PtPdAuCd [P2/m, #10] was studied in WC (remark: doubtful: it includes the strain energy of another functional's geometry), where its energy of formation equals -0.20 eV/atom.
silver niobate (AgNbO3) [Fd-3m, #227] was studied in r2SCAN, where its energy of formation equals -2.01 eV/atom.
MoReS4 [P-6m2, #187] was studied in LDA (remark: doubtful: it includes the strain energy of another functional's geometry), where its energy of formation equals -0.77 eV/atom.
Within PBE, In2MoO6 [P42/mnm] is found to have an energy of formation of -1.65 eV/atom.
ZrGeN2 [P4/mmm] was studied in r2SCAN, where its energy of formation equals -0.56 eV/atom.
Within PBE, HgZnBiI [P3m1, #156] is found to have an energy of formation of -0.13 eV/atom.
CuLaNb2O7 [I-4m2, #119] was studied in SevenNet-l3i5 (machine-learned potential), where its energy of formation equals -2.45 eV/atom.
Within PBEsol, MgZn2Te3 [P3m1, #156] is found to have an energy of formation of -0.52 eV/atom.
Within vdW-DF2, HfAgGe [I4/mmm, #139] (remark: doubtful: it includes the strain energy of another functional's geometry) is found to have an energy of formation of -0.04 eV/atom.
Within PBE, La2ScAlO6 [P-6m2, #187] is found to have an energy of formation of -3.25 eV/atom.
Within PBE+U, Cr2SbO6 [P4_2/mnm, #136] is found to have an energy of formation of -2.08 eV/atom.
ZnO [P63/mmc] was studied in PBE+D3(BJ), where its energy of formation equals -1.18 eV/atom. In the lab, ZnO (wurtzite, P63mc) shows a formation enthalpy of -350.5 kJ/mol (298.15 K).
ordered InP0.25Sb0.75 [P-4m2, #115] was studied in SevenNet-l3i5 (machine-learned potential), where its energy of formation equals -0.13 eV/atom.
FeCoNi6 [R-3m, #166] was studied in PET-OMat-S (machine-learned potential), where its energy of formation equals 0.07 eV/atom.
Within PW91, monoclinic NiTi (remark: doubtful: it includes the strain energy of another functional's geometry) is found to have an energy of formation of -0.41 eV/atom. Measurements on NiTi (phase not stated) find a formation enthalpy of -67.8 kJ/mol (298 K).
ZrTi3Si3Ge [Pm] was studied in optB86b-vdW (remark: doubtful: it includes the strain energy of another functional's geometry), where its energy of formation equals -0.75 eV/atom.
Within PBE, Ti2V2GeSi [P4mm, #99] is found to have an energy of formation of -0.62 eV/atom.
SnSi3CGe3 [Cm] was studied in PET-MAD-S 1.6 (machine-learned potential), where its energy of formation equals 0.18 eV/atom.
rhombohedral lead zirconate [R3m, #160] was studied in PBE, where its energy of formation equals -2.49 eV/atom.
Within optB88-vdW, Ag2PbGeSe4 [Ama2, #40] (remark: doubtful: it includes the strain energy of another functional's geometry) is found to have an energy of formation of -0.26 eV/atom.
AlB2P2As [I-4m2, #119] was studied in PBE, where its energy of formation equals -0.18 eV/atom.
AuSbSe2 [R3m, #160] was studied in PBE (remark: doubtful: it includes the strain energy of another functional's geometry), where its energy of formation equals -0.02 eV/atom.
PbAl2SnO6 [R32, #155] was studied in SevenNet-l3i5 (machine-learned potential), where its energy of formation equals -1.98 eV/atom.
Within LAK, Ni4SiGe3 [Pm] (remark: doubtful: it includes the strain energy of another functional's geometry) is found to have an energy of formation of -0.15 eV/atom.
Within SCAN, Sr2STe [R-3m] (remark: doubtful: it includes the strain energy of another functional's geometry) is found to have an energy of formation of -2.17 eV/atom.
Li2PbNb2O7 [I4/mmm, #139] was studied in LDA, where its energy of formation equals -2.71 eV/atom.
Hg6S5Se [P3m1] was studied in PBEsol+D3 (remark: doubtful: it includes the strain energy of another functional's geometry), where its energy of formation equals -0.25 eV/atom.
Within PBEsol, MgCd2Se2Te [P3m1, #156] is found to have an energy of formation of -0.65 eV/atom.
NaTaN2 [R-3m] was studied in LDA (remark: doubtful: it includes the strain energy of another functional's geometry), where its energy of formation equals -1.26 eV/atom.
Within PET-OMat-S (machine-learned potential), TaSiC2 [P3m1, #156] is found to have an energy of formation of 0.02 eV/atom.
A 2D slab of TiReS4 was studied in r2SCAN (remark: doubtful: it includes the strain energy of another functional's geometry), where its energy of formation equals -1.00 eV/atom.
Within PBEsol, ordered ReSe0.5Te1.5 [P3m1, #156] (remark: doubtful: it includes the strain energy of another functional's geometry) is found to have an energy of formation of 0.13 eV/atom.